Simulation summary

Calculations on the (010) facet of Ag2F4Ni [Pbam] with r2SCAN yield a surface energy of 0.45 J m-2.
With r2SCAN, we obtain for the (10-10) surface of AcMg3Zn2 [P6/mmm] (remark: on the AcMg side of (10−10), next to Ac and Mg) a r2SCAN dissociative adsorption energy of CH4 (adjacent fragments) of -0.51 eV.
With the study of adsorption in BEEF-vdW (on RPBE's structures), we obtain for the (010) facet of HfIn3Mg2 [Cmmm] a BEEF-vdW ensemble spread of the H* binding energy of 0.19 eV.
Calculations on AgHf4N3 [R-3m] with r2SCAN yield a formation energy per atom of -1.42 eV atom⁻¹.
With r2SCAN, we obtain for a neutral O-site vacancy in GeO4Si [P3_121] a M_tot(with vacancy) − M_tot(pristine) of 0.00 Bohr magnetons.
Calculations on N2TeTh2 [I4/mmm] with the study of doping limits (r²SCAN+rVV10, against HSE06's band edges) yield an n-type Fermi-level pinning position below the conduction band edge of -1.05 eV, a p-type doping limit above the VBM of 0.20 eV and a larger of the doping-limit offsets E_C − E_lim(n) and E_lim(p) − E_V of 0.20 eV.
Calculations on Cr3Si4 [I4/mmm] with r2SCAN yield a density of 5.49 g/cm3, an energy above the convex hull of competing phases of 64 meV/atom, an E_coh per atom of 4.35 eV atom⁻¹ and a D(E_F) of 0.36 per eV per atom.
Calculations on IrO4Ta [I4_1md] with r²SCAN+rVV10 yield a total magnetic moment per atom of 0.00 μB per atom.
Calculations on Ag2ZrTe3 [C2/m] (start: r²SCAN) with G0W0 from r²SCAN yield a minimum direct gap from r²SCAN-based G₀W₀ of 1.04 eV and a difference between the direct and fundamental band gaps (G0W0 from r2SCAN) of 0.13 eV.
With r²SCAN+rVV10, we obtain for Ag4Se5Sn [I4/m] a volume of 21.3 Å3/atom.
Calculations on a neutral Ag-site vacancy in Ag3SbSe4 [I-42m] with r²SCAN+rVV10 yield a M_tot(with vacancy) − M_tot(pristine) of 0.00 Bohr magnetons.
With r2SCAN, we obtain for Ce2InGe2 [P4/mbm] (remark: the magnetic order is undecided) a total magnetic moment per atom of 0.00 μB per atom.
Calculations on GaLa2Te [Cmcm] with r²SCAN+rVV10 yield a formation energy per atom of -1.25 eV atom⁻¹.
Calculations on B144Mg15N16Sr [R3m] with HSE06 yield a calculated electronic band gap of 2.18 eV.
Calculations on AlHf2N MAX phase with HSE06 yield a volume of 15.7 Å3/atom.
With RPBE, we obtain for the (100) facet of Te4TiZr2 [C2/m] (slab: large) an adsorption energy of atomic chlorine at the GGA-RPBE level of -2.25 eV.